Simulation summary

HSE06 run on In3Y2LaTe6 [C2/m], Cl(Te) center (site 2 of 2), site fraction 1/18 finished: substitution energy = -0.1 eV
PBEsol run on SnGa2Au2 [P6_3/mmc], (0001)-oriented surface, film 6.4 angstroms in thickness finished: surface energy σ = 0.8 J m⁻²
SCAN+rVV10 run on SnGeBi2Se5 [Cm], (010)-oriented surface, film 11.6 angstroms in thickness (remark: doubtful: it includes the strain energy of another functional's geometry) finished: surface energy σ = 0.3 J m⁻²
PBEsol run on W5Ta3 [Im-3m], neutral N(i) center, 32-atom simulation cell, W-rich chemical potentials finished: defect formation energy = -0.6 eV